Calculated properties

compound & symmetry & method & mean atomic volume [Å^3/atom] \\
\hline
Ti4S4Se3Te & P3m1 & rev-vdW-DF2 & 20.9 \\